DFT results

According to r²SCAN+rVV10, clean MgO(100) with adsorbed H<sub>2</sub>S (coverage 0.71 per nm², intact) (remark: at best metastable, as a reacted form is lower in r2SCAN+rVV10) has a shortest S-Mg bond length between adsorbate and surface of 2.85 angstrom, a min. d(H···O), H-bond with the adsorbed molecule's S-H as the donor of 1.72 angstrom and a largest-magnitude change in S-H bond length on adsorption (signed) of 0.070 angstrom.